Relaxed structures from a DFT study of the aqueous cleavage of the Si-Si bond of Si(OH)3-Si(SiH3)3 (a cluster model of silicon) by HF2⁻; 3 further explicit waters

They can include metastable forms and fragments. Learned potentials proposed many of the starting structures.

The reactants' complex (2 F, 19 H, 6 O and 5 Si atoms, charge -1, singlet), relaxed in B3LYP-D4 in a continuum of water:
32
pbc="F F F"
O -1.485 0.136 -1.508
Si -0.422 -0.134 -0.28
O 0.075 -1.701 -0.266
O 0.884 0.869 -0.426
Si -1.463 0.329 1.753
Si -2.925 -1.416 2.298
Si 0.23 0.503 3.363
Si -2.627 2.355 1.589
F -0.812 -1.037 -3.818
F 1.476 -0.854 -3.901
O 2.319 -2.149 -1.682
O 3.41 -0.192 0.016
O 1.665 1.589 -2.868
H -1.297 -0.289 -2.379
H 0.89 -1.937 -0.793
H 1.153 1.188 -1.336
H -2.177 -2.693 2.442
H -3.946 -1.589 1.23
H -3.631 -1.142 3.578
H -0.336 0.675 4.728
H 1.072 -0.723 3.358
H 1.104 1.67 3.069
H -1.705 3.446 1.175
H -3.713 2.25 0.579
H -3.236 2.728 2.893
H 0.262 -0.964 -3.875
H 2.094 -1.682 -2.52
H 2.851 -1.506 -1.16
H 3.503 -0.551 0.911
H 2.521 0.232 0.003
H 1.676 0.707 -3.316
H 2.589 1.882 -2.856

The products' complex (2 F, 19 H, 6 O and 5 Si atoms, charge -1, singlet), relaxed in B3LYP-D4 in a continuum of water:
32
pbc="F F F"
O -1.228 -0.719 1.785
Si -1.715 -1.778 0.656
O -1.142 -3.265 0.985
O -1.469 -1.344 -0.881
Si 0.069 2.084 -0.295
Si -2.206 2.036 -0.857
Si 0.344 2.884 1.892
Si 1.163 3.561 -1.754
F -3.321 -1.792 0.838
F 0.7 -2.091 -1.917
O 2.495 -1.444 -0.162
O 1.401 -0.678 2.2
O 0.158 -4.462 -1.027
H -0.247 -0.681 1.972
H -0.719 -3.787 0.247
H 0.411 -3.605 -1.473
H -2.713 3.436 -0.853
H -3.015 1.257 0.113
H -2.414 1.482 -2.22
H -0.103 4.302 1.948
H -0.454 2.109 2.876
H 1.774 2.837 2.299
H 0.569 4.92 -1.64
H 1.032 3.117 -3.168
H 2.612 3.661 -1.433
H 0.681 0.74 -0.43
H 3.062 -2.223 -0.064
H 1.814 -1.7 -0.847
H 1.647 -1.353 2.85
H 1.815 -0.979 1.347
H -0.405 -4.928 -1.664
H -0.594 -1.598 -1.325

An intermediate (2 F, 19 H, 6 O and 5 Si atoms, charge -1, singlet), relaxed in B3LYP-D4 in a continuum of water:
32
pbc="F F F"
O 1.811 -1.191 -0.271
Si 0.226 -1.137 0.327
O -0.154 -2.044 1.696
O 0.672 0.226 1.411
Si -1.457 0.077 -0.796
Si -2.435 1.797 0.456
Si -0.609 0.994 -2.779
Si -3.162 -1.388 -1.452
F -0.183 -2.515 -0.7
F 2.382 0.127 3.033
O 1.468 2.561 0.268
O 3.172 0.996 -1.17
O 1.579 -2.348 3.879
H 1.936 -1.893 -0.928
H -0.48 -2.927 1.469
H 0.861 1.086 0.956
H -3.595 2.391 -0.265
H -1.476 2.897 0.746
H -2.937 1.279 1.759
H 0.155 -0.033 -3.539
H -1.7 1.492 -3.662
H 0.306 2.136 -2.51
H -3.565 -2.284 -0.333
H -4.38 -0.646 -1.886
H -2.736 -2.245 -2.591
H 1.579 0.148 2.27
H 0.844 2.994 -0.333
H 2.134 2.121 -0.318
H 2.735 0.175 -0.83
H 4.069 0.978 -0.804
H 2.017 -1.481 3.751
H 0.923 -2.343 3.148

An intermediate (2 F, 19 H, 6 O and 5 Si atoms, charge -1, singlet), relaxed in B3LYP-D4 in a continuum of water:
32
pbc="F F F"
O 0.09 -1.095 -2.11
Si 0.966 -1.967 -1.071
O 0.741 -3.57 -1.158
O 0.796 -1.479 0.478
Si 1.057 1.753 0.654
Si 1.717 2.397 -1.509
Si 2.619 3.062 1.821
Si -0.742 3.252 0.789
F 2.497 -1.779 -1.54
F -3.17 -0.951 0.83
O -1.48 -4.65 0.004
O -2.069 0.238 -1.367
O -1.499 -2.453 1.647
H -0.715 -0.583 -1.803
H -0.074 -3.98 -0.774
H -0.635 -2.075 1.351
H 2.92 1.645 -1.984
H 0.657 2.117 -2.526
H 2.067 3.841 -1.71
H 2.358 3.083 3.295
H 2.713 4.505 1.428
H 4.013 2.534 1.684
H -1.849 2.863 -0.147
H -0.467 4.688 0.459
H -1.385 3.283 2.14
H 0.853 -0.48 0.646
H -2.252 -4.751 -0.577
H -1.339 -5.527 0.397
H -1.881 1.155 -1.108
H -2.483 -0.166 -0.572
H -2.448 -1.614 1.192
H -1.575 -3.298 1.139
